[DFT (PBEsol)] KTiSn2O6 (Amm2): density of states within about 0.2 eV of the Fermi level = 0.214 states/eV per atom
[PW91] body-centered cubic Mo: density of states within about 0.2 eV of the Fermi level = 0.641 states/eV per atom, mean Fermi velocity = 7.708 10⁵ m/s